Computed values

compound; case; functional; remark; local s spin magnetization inside the PAW sphere [electrons]; p-orbital spin population in the atom's PAW sphere [electrons]; d contribution to the atomic spin moment inside the PAW sphere [electrons]
amorphous InGaZnO4 (cooled at 270 K/ps); "Zn atom (neighbours O at 1.94, 2.07 and 2.08 Å; nearest metal In at 2.82 Å; 1.66 Å from the defect) with the most spin in its sphere at an O vacancy with one H 3.0 Å away (charge 0; as H on metal; the missing O was bonded to 1 In, 1 Ga and 1 Zn; the metals nearest to the vacant site are Zn at 1.7 Å, In at 2.1 Å, Ga at 2.5 Å, Zn at 3.2 Å and Zn at 3.5 Å)"; HSE06 on r2SCAN geometries; "a learned potential made the glass; this form is never the stable one in HSE06"; 0.092; 0.061; 0.002